With r2SCAN, we obtain for a Ga atom (bonded to 4 O; 3.81 Å from the defect) at an O vacancy holding one H (charge -1; as H on metal; the missing O was bonded to 1 Ga and 3 Zn; nearest metals Zn at 1.7 Å, Ga at 1.7 Å, Zn at 1.8 Å, Zn at 2.1 Å and Zn at 3.7 Å) in amorphous Ga-Zn-O with Ga:Zn = 1:1 (remark: not checked against measurements; a learned potential made the glass; it may ionize in a larger cell; metals trap two of the electrons; without the cell's charged background, about 0.2 eV higher per unit of positive charge; with the core hole its sign may differ) an initial-state chemical shift of the Ga 1s binding energy from its mean in the defect-free film of -0.27 eV and a defect-induced initial-state shift in the Ga 1s binding energy of the same atom of 0.01 eV.